Calculated properties

DFT (PBE) gives the (100) surface of BAlN2 [Pmn21] (7.1 Å film) a computed minimum direct band gap of 2.890 eV.

DFT (PBEsol) predicts that a 2D sheet of BN [P-6m2] (2-layer stack) (remark: doubtful) has an ionization potential of 5.94 eV.

PBE+D3(BJ) predicts that In6Se5S [Cm] has a mean layer spacing of 8.266 angstrom.

PET-OMAD-S (machine-learned potential) gives the (11-20) facet of CaAl₂Si₂ (calcium aluminum silicide) [P-3m1] (film thickness 8.3 Å) a surface energy σ of 1.02 J m-2.